With r2SCAN+rVV10//rev-vdW-DF2, we obtain for the Rh(CH2CHCH2)2(CH2CHCH)/Rh(100) adsorption system (remark: the same calculation in rev-vdW-DF2 missed its lab check; a bond is so stretched that an adsorbate may be little more than its pieces; some starts fell apart, so it may be short-lived) a formation energy (against Rh(s), CH4(g) and H2(g)) of 6.58 eV.